Compound & Space group & Method & ΔE relative to the P-6m2 configuration [meV per atom] \\
\hline
La2S2HF & Pmmn, orthorhombic & hybrid DFT (HSE06) & -4.186 \\